TPSS predicts that hexagonal boron phosphide (BP) (space group P-6m2) (remark: doubtful: it includes the strain energy of another functional's geometry) has a relative energy vs. the sphalerite-type polymorph of 1337 meV per atom.